First-principles data

orthorhombic SrCoAl2 (space group Cmcm) / PBEsol+DMFT / largest long-lived d-shell local moment in the paramagnetic state 0.159 Bohr magnetons / maximum instantaneous local moment of a d shell 1.340 Bohr magnetons / m*/m_band 1.227
cubic Mn4Co8SnPb3 (space group Pm-3m) / PBEsol+DMFT / largest long-lived d-shell local moment in the paramagnetic state 3.631 Bohr magnetons / maximum instantaneous local moment of a d shell 3.763 Bohr magnetons